First-principles data

formula & space group & system & theory & remark & result \\
\hline
gallium phosphide & - & vacancy on the P sublattice, charge +2, spin 1/2, about C3v symmetry, nucleus: Ga with 4 P at 2.35 to 2.40 Å, 3.66 Å from the atom with the most spin, mean of 6 alike & DD-PBE0 on HSE06 geometries & this charge is never the stable one & spin-up minus spin-down electron count in the atom's Voronoi cell 0.006 electrons \\
surface decomposition of SiBrCl$_{2}$* to SiCl$_{2}$* + Br* on the Si termination of tetragonal-phase MoSi$_{2}$(112) & - & - & optB88-vdW//rev-vdW-DF2 & the same calculation in rev-vdW-DF2 missed its lab check & E$_{TS}$ − E$_{IS}$, with the adsorbed reactant as initial state 0.28 eV \\
CH$_{3}$I on Al/Ir-terminated IrAl(110) & - & - & detailed balance with unit sticking on rev-vdW-DF2 & this method missed its lab check on binding energies & log10 of the desorption rate constant in s⁻¹ at 200 °C 6.2; log10 of the desorption rate constant in s⁻¹ at 300 °C 7.7; log10 of the desorption rate constant in s⁻¹ at 400 °C 8.7 \\
Al at the Σ9 (221)[1-10] symmetric tilt grain boundary in fcc Rh & - & segregant areal density 1.15 nm^-2 & DFT (PBEsol) & the same calculation in r2SCAN missed its lab check & min. E$_{seg}$, E(most stable segregation site) − E(most stable site in bulk Rh) -0.08 eV \\
melt-quenched amorphous InGaZnO$_{4}$ (quench rate 270 K/ps) & - & O atom (bonded to 2 In and 3 Zn; to 1 In and 3 Zn without the defect; 1.83 Å from the defect) at interstitial H (charge -1; as a hydroxyl; nearest metals Zn at 2.2 Å, Zn at 2.3 Å, In at 2.5 Å, In at 2.6 Å and In at 2.7 Å) & LAK on r2SCAN geometries & such values missed their lab check; a learned potential made the glass; metals trap two of the electrons, and in HSE06 such forms are almost never as stable as charge +1; includes a lasting rearrangement of the glass & NQCC C_Q for ¹⁷O -2.44 MHz \\
bare monoclinic ZrO2(-111) & - & ordered monolayer of the thiol C6H6S (R-SH → RS* + H*, R = phenyl, H* on a surface anion) & BEEF-vdW on rev-vdW-DF2 geometries & this kind of calculation missed its lab check; at one density or more, protons moved, so the layer isn't quite the equation's product & packing density with the lower energy per molecule (2.25 vs. 4.51) 2.25 molecules/nm² \\
amorphous InGaZnO_x (In/Ga/Zn molar ratio 1/3/6) & - & O atom (bonded to 2 In and 2 Zn at 1.96 to 2.27 Å), defect-free quenched configuration #3 & HSE06 on r2SCAN geometries & such values missed their lab check; a learned potential made the glass; the sign means little, as η is near 1 & NQCC C_Q for ¹⁷O -2.46 MHz \\
methylated amorphous SiO2 (a model of SiOCH), with 2.8 Si-CH3 and 1.4 OH per nm² & - & TaCl5 adsorbed on a full inhibitor layer of (dimethylamino)trimethylsilane (bound by SiMe3(NMe2) + H* → SiC3H9* + C2H7N; 0.7 per nm²), 1.45 nm² cell, gas at 10 Pa & transition-state theory on HSE06-D3(BJ)//r2SCAN+rVV10 & not checked against measurements; one patch of a glass that a learned potential made; the slab may have a lower form; with estimated vibrations & log10 of the fractional coverage of physisorbed or chemisorbed intact molecules in equilibrium with the gas at 400 °C, not counting reactions -8.3 \\
gas-phase dissociation Ta(NEt)Cl3⁻ → TaCl3 + NEt⁻ & - & - & ωB97M-V//ωB97X-D3(BJ) & not checked against measurements; a ground state's spin is unsure; spin-contaminated & E$_{diss}$ at 0 K 6.96 eV \\
clean RuAl(110) surface & - & surface Ru atom (bonded to 6 Al and 4 Ru, and to Cl of the adsorbate; 0.2 Å above the adsorbate-free surface's top heavy atom; one of 4 alike) beside intact adsorbed TaCl5, areal coverage of 1.00 per square nanometer & PBEsol ΔSCF on r2SCAN+rVV10 geometries & its lab check passed, but had no case like this; its calibration, in a metal, may not carry over; at best metastable, as a reacted form is lower & Ru 3d5/2 core-electron binding energy (CEBE) from E$_{F}$ on a scale anchored to one measured line 278.95 eV \\
amorphous InGaZnO_x (In/Ga/Zn molar ratio 4/1/1) & - & Ga atom (bonded to 5 O at 1.93 to 2.00 Å), defect-free quenched configuration #1 & r2SCAN with semicore states & such values missed their lab check; a learned potential made the glass & gallium-71 quadrupolar coupling C_Q 28.7 MHz \\
amorphous InZnO_x (In/Zn = 1/1) & - & O atom (bonded to 2 In and 2 Zn; 2.74 Å from the defect) at an O vacancy holding one H (charge +1; as H on metal; the missing O was bonded to 1 In and 3 Zn; nearest metals Zn at 1.9 Å, Zn at 2.0 Å, Zn at 2.2 Å, In at 2.4 Å and Zn at 3.0 Å) & HSE06 on r2SCAN geometries & such values missed their lab check; a learned potential made the glass; the sign means little, as η is near 1 & NQCC C_Q for ¹⁷O -2.59 MHz \\
the reaction CH2CHCH2* → CH2CH* + CH2* on Ni-terminated δ-Ni2Si(100) (axes b < a < c) & - & - & rev-vdW-DF2 & this method missed its lab check & E$_{TS}$ − E$_{IS}$, with the adsorbed reactant as initial state 1.21 eV \\
zirconium trialuminide(103) slab & I4/mmm & outer planes as cut: Al/Zr/Al/Zr at depths of 0.0/0.4/0.8/1.3 Å, axes: 4.0 × 4.0 × 17.3 Å & r2SCAN+rVV10//rev-vdW-DF2 & not checked against measurements & specific surface energy (at mid-range chemical potentials) 2.40 J m-2 \\
nitrogen at the coincidence-lattice interface of rhodium (111) with the oxygen-terminated (0001) face of α-quartz SiO$_{2}$ & - & Γ = 1/0.81 atoms/nm², 13:4 interface supercell, twisted by 13.9°, SiO$_{2}$ lattice strained -1.5% and -1.5% & DFT (r2SCAN) & not checked against measurements; an idealized interface, with no sites tried inside the SiO2; the host has moments that may be an artifact; the fracture surfaces are metastable; the bare oxygen-rich face may have a lower form & surface segregation energy of an interstitial solute from bulk Rh onto the Rh fracture surface (< 0 when bound) -2.21 eV \\
ScAl & Pm-3m & - & PBEsol + defect scattering theory & not checked against measurements; may not be converged with the cell's size; it's magnetic in only some functionals & residual resistivity per at.% excess Sc in the dilute limit, with Sc_Al antisite defects 20.5 uOhm cm \\
the transition state of the gas-phase protolysis MoF6 + HN(CH3)2 → Mo(N(CH3)2)F5 + HF & - & singlet path & ωB97X-D3(BJ) & - & imag. freq. (abs. value) 260 cm-1; q$_{Hirshfeld}$ (first reactant fragment) -0.13 e \\
the gas-phase dissociation In(OH)2⁻ → In(OH)⁻ + OH & - & - & ωB97M-V//ωB97X-D3(BJ) & not checked against measurements & E$_{diss}$ at 0 K 4.08 eV \\
Sn_Ga with added F near the a-Al$_{2}$O$_{3}$/a-InGaZnO$_{4}$ interface & - & 6.9 Å into the a-InGaZnO$_{4}$ from interface 1 & hybrid DFT (HSE06) & one site in one model & net spin magnetic moment in charge state 0 0.00 μB \\
amorphous GaZnO_x (Ga/Zn = 5/1) & - & O atom (bonded to 2 Ga and 1 Zn; 3.45 Å from the defect) at an O vacancy (charge +2; the missing O was bonded to 2 Ga and 1 Zn; nearest metals Ga at 2.0 Å, Zn at 2.4 Å, Ga at 2.9 Å, Ga at 3.0 Å and Ga at 3.1 Å) & DFT (r2SCAN) & such values missed their lab check; a learned potential made the glass; includes a lasting rearrangement of the glass & NQCC C_Q for ¹⁷O 5.08 MHz; electric field gradient asymmetry parameter 0.69 \\
wurtzite Al$_{0.67}$Sc$_{0.33}$N alloyed with Ga at 8.33% of the cation sites & - & (0001) growth plane, +1% biaxial strain, disorder represented by a single quasi-random Al$_{28}$Sc$_{16}$Ga$_{4}$N$_{48}$ supercell & r2SCAN+rVV10 & - & mass density 3.595 g/cm³; effective polar phonon frequency normal to the c axis 594 cm-1; effective polar phonon frequency along c 465 cm-1 \\
gaseous RhH(PF3)3 & - & name: hydridotris(trifluorophosphine)rhodium & B2GP-PLYP-D3(BJ)//ωB97X-D3(BJ) & not checked against measurements & IP_vert 9.14 eV; IP_ad 8.63 eV; vertical EA 1.08 eV; adiabatic electron affinity (AEA) 2.06 eV; vertical electron detachment energy of the anion 3.17 eV \\
HF$_{2}$⁻-mediated Zr–O bond scission in the ZrO$_{2}$ model cluster Zr(OH)$_{3}$-OZr(OH)$_{3}$ in water & - & explicit solvation by 3 further H2O, 1 mol dm⁻³ etchant, mechanism in which the metal first coordinates the new ligand & r2SCAN-D4/SMD//B3LYP-D4 & this method missed its lab check; includes the metal's uptake of water; the metal may hold too few waters; forms with a further bridge, which can be much lower, were left out & Gibbs free energy of the reactant complex relative to the separated reactants at 25 °C -37.1 kJ/mol; relative Gibbs energy of TS1 (Zr-F formation, 25 °C, separated reactants taken as zero) -23.1 kJ/mol; G$_{rel}$ of the 1st intermediate (intact bond, new metal-bound group other than H2O, T = 25 °C, referenced to separated reactants) -96.2 kJ/mol; Gibbs free energy change ΔG on going from the separated reactants to the second TS (Zr–F bond formation) at 25 °C -56.9 kJ/mol; Gibbs free energy of the second intermediate (bond intact, new non-water ligand on the metal) relative to the separated reactants at 25 °C -123.6 kJ/mol; free energy of the third transition state (2 hydrogen transfers) relative to the isolated reactants at 25 °C -93.8 kJ/mol \\
clean α-Al$_{2}$O$_{3}$(0001) slab & - & Al atom (bonded to 3 C, and to O and Al of the surface) of intact adsorbed AlEt3, areal coverage of 0.73 per square nanometer & PBEsol ΔSCF on r2SCAN+rVV10 geometries & its lab check passed, but had no case like this; at best metastable, as a reacted form is lower & E$_{B}$(Al 2p3/2) − E$_{B}$(substrate Al 2p3/2) -0.24 eV \\